Formula, System, Theory, Remark, Segregation energy from its most stable site in bulk Rh (negative if bound) (most stable site) [eV]
C at the Σ11 (113)[1-10] symmetric tilt grain boundary in fcc Rh, segregant areal density 1.19 nm^-2, PBEsol, the same calculation in r2SCAN missed its lab check, -0.42